Crystal, Case, Theory, Remark, Result
[In(C2H7NO)(H2O)4]³⁺ complex in water, "octahedral, singlet, ligand bound by 1 alcohol OH and 1 amine N, protonated at coordinated alcohol O; ligand, in any protonation state: ethanolamine", B3LYP-D4/C-PCM with no outer waters, -, length of the O–H bond to the most positive H atom 0.974 Å; zero-point energy 527.1 kJ mol⁻¹; coordination number of In 6
[Co(NH3)4(H2O)2]³⁺ complex in water, "octahedral, singlet", B3LYP-D4/C-PCM with no outer waters, -, length of the O–H bond to the most positive H atom 0.973 Å; zero-point energy 558.8 kJ mol⁻¹; coordination number of Co 6
[Co(C3H4N2)(OH)(H2O)4]2+ in water, "octahedral, singlet, ligand bound by 1 ring N, protonated at ring N; ligand, in any protonation state: pyrazole", B3LYP-D4/C-PCM with no outer waters, -, length of the O–H bond to the most positive H atom 0.974 Å; zero-point energy 502.3 kJ mol⁻¹; coordination number of Co 6
aqueous [Cu(CHN4)(H2O)2], "T-shaped, singlet, ligand bound by 1 ring N; ligand, in any protonation state: tetrazolate", B3LYP-D4/C-PCM with no outer waters, a structure keeps a stray imaginary mode, length of the O–H bond to the most positive H atom 0.972 Å; zero-point energy 222.1 kJ mol⁻¹; coordination number of Cu 3
[Cu(C4H5NO4)(H2O)3] in aqueous solution, "octahedral, doublet, ligand bound by 1 amine N and 2 carboxyl O; ligand, in any protonation state: iminodiacetate", B3LYP-D4/C-PCM with no outer waters, -, length of the O–H bond to the most positive H atom 0.972 Å; zero-point energy 452.4 kJ mol⁻¹; coordination number of Cu 6
[AlF4(H2O)2]− in water, "octahedral, singlet", B3LYP-D4/C-PCM with no outer waters, -, length of the O–H bond to the most positive H atom 0.971 Å; zero-point energy 152.6 kJ mol⁻¹; coordination number of Al 6
aqueous [HfCl3(OH)3]²⁻, "octahedral, singlet", B3LYP-D4/C-PCM with no outer waters, -, length of the O–H bond to the most positive H atom 0.967 Å; zero-point energy 103.1 kJ mol⁻¹; coordination number of Hf 6
In(SO4)(H2O)5⁺ (aq), "octahedral, singlet, ligand bound by 1 sulfuryl O; ligand, in any protonation state: sulfate", B3LYP-D4/C-PCM with no outer waters, -, length of the O–H bond to the most positive H atom 0.974 Å; zero-point energy 372.9 kJ mol⁻¹; coordination number of In 6